{"formula": "LaPdPt2Ga2", "sg": "P-3m1", "xc": "r2SCAN meta-GGA", "field gradient Vzz (Pt) [×10²¹ V/m²]": 15.4, "field gradient's asymmetry (Pt)": 0.00}
{"formula": "Cs₂OsF₆", "sg": "P3̄m1, No. 164", "xc": "r2SCAN meta-GGA", "field gradient Vzz (Os) [×10²¹ V/m²]": 39.4, "field gradient's asymmetry (Os)": 0.33}
{"formula": "YPd₂Pt", "sg": "P4/mmm, No. 123", "xc": "r2SCAN meta-GGA", "field gradient Vzz (Pt) [×10²¹ V/m²]": -17.2, "field gradient's asymmetry (Pt)": 0.00}
{"formula": "Mg₃VIr₄", "sg": "P4/mmm, No. 123", "xc": "r2SCAN meta-GGA", "field gradient Vzz (Ir) [×10²¹ V/m²]": -3.48, "field gradient's asymmetry (Ir)": 0.86}
{"formula": "defect chalcopyrite HgIn₂Se₄", "xc": "r2SCAN+rVV10", "field gradient Vzz (Hg) [×10²¹ V/m²]": -0.78, "field gradient's asymmetry (Hg)": 0.00, "quadrupole coupling size (Hg) [MHz]": 7.26, "highest NQR line (Hg) [MHz]": 3.63}
{"formula": "BaAu₃Si", "sg": "R3m, No. 160", "xc": "r2SCAN meta-GGA", "field gradient Vzz (Au) [×10²¹ V/m²]": -35.6, "field gradient's asymmetry (Au)": 0.35}
{"formula": "BaPtAu₃", "sg": "P6₃/mmc, No. 194", "xc": "r2SCAN meta-GGA", "field gradient Vzz (Au) [×10²¹ V/m²]": -37.4, "field gradient's asymmetry (Au)": 0.37, "quadrupole coupling size (Au) [MHz]": 495, "highest NQR line (Au) [MHz]": 253}
{"formula": "La₄Ag₃Au", "sg": "Pm, No. 6", "xc": "r2SCAN meta-GGA", "field gradient Vzz (Au) [×10²¹ V/m²]": -15.9, "field gradient's asymmetry (Au)": 0.45, "quadrupole coupling size (Au) [MHz]": 210, "highest NQR line (Au) [MHz]": 108}
{"formula": "Hg2Sb3Br", "sg": "C2/c", "xc": "r2SCAN+rVV10", "field gradient Vzz (Hg) [×10²¹ V/m²]": -54.3, "field gradient's asymmetry (Hg)": 0.21, "quadrupole coupling size (Hg) [MHz]": 508, "highest NQR line (Hg) [MHz]": 256}
{"formula": "CaMgAuAl", "sg": "Cmc2₁, No. 36", "xc": "r2SCAN meta-GGA", "field gradient Vzz (Au) [×10²¹ V/m²]": 22.7, "field gradient's asymmetry (Au)": 0.17, "quadrupole coupling size (Au) [MHz]": 301, "highest NQR line (Au) [MHz]": 151}
{"formula": "Sr₂HgBr₆", "sg": "P2₁/c, No. 14", "xc": "r2SCAN+rVV10", "field gradient Vzz (Hg) [×10²¹ V/m²]": -16.4, "field gradient's asymmetry (Hg)": 0.61}
{"formula": "Ba₂IrSbN", "sg": "P4/mmm, No. 123", "xc": "r2SCAN+rVV10", "field gradient Vzz (Ir) [×10²¹ V/m²]": -65.0, "field gradient's asymmetry (Ir)": 0.00}
{"formula": "Y₂MgIr", "sg": "P4/mmm, No. 123", "xc": "r2SCAN meta-GGA", "field gradient Vzz (Ir) [×10²¹ V/m²]": -4.40, "field gradient's asymmetry (Ir)": 0.00, "quadrupole coupling size (Ir) [MHz]": 86.8, "highest NQR line (Ir) [MHz]": 43.4}
{"formula": "CsHgBr₃", "sg": "P3₁21, No. 152", "xc": "r2SCAN+rVV10", "field gradient Vzz (Hg) [×10²¹ V/m²]": -32.2, "field gradient's asymmetry (Hg)": 0.17}
{"formula": "RbAuP", "sg": "Cmce, No. 64", "xc": "r2SCAN+rVV10", "field gradient Vzz (Au) [×10²¹ V/m²]": -70.3, "field gradient's asymmetry (Au)": 0.31}
{"formula": "BaPtGe2Si", "sg": "I4mm", "xc": "r2SCAN meta-GGA", "field gradient Vzz (Pt) [×10²¹ V/m²]": -10.6, "field gradient's asymmetry (Pt)": 0.00}